First-principles data

Q: What does r2SCAN give for tetragonal ErMn2Si2 [I4/mmm, #139]?
A: The formation energy per atom is -0.54 eV atom⁻¹.

Task: estimate the PBEsol result for tetragonal Ba2OTe [P4/nmm, #129] (remark: without LO-TO splitting).
Answer: ω_max(Γ) 378 cm-1

Task: estimate the PBEsol result for trigonal InSnSb [P3m1, #156].
Answer: density of electronic states g(E) within roughly 0.2 eV on either side of the Fermi level 0.402 states/eV per atom and Fermi velocity averaged over the Fermi surface 8.736 10⁵ m/s

Q: What does spline MEAM (force field) give for hexagonal diamond Si?
A: The lowest zone-centre optic mode frequency (negative when imaginary) is 156.0 cm-1.

Task: estimate the evGW0@r²SCAN result for tetragonal KNaMg2Bi2 [P4mm, #99].
Answer: calculated band gap 1.03 eV

Q: What does r2SCAN give for hexagonal Zr4AlSiN2 [P-6m2, #187]?
A: The resistivity ρ at 300 K is 37.4 μΩ-cm.

Task: estimate the vdW-DF3-opt1 result for trigonal PdAg2F6 [P-31m, #162].
Answer: mean atomic volume 14.0 Å³/atom

Task: estimate the PBEsol result for orthorhombic Pd3Sn [Pmmn, #59].
Answer: lowest zone-centre optic mode frequency (negative when imaginary) 71.00 cm-1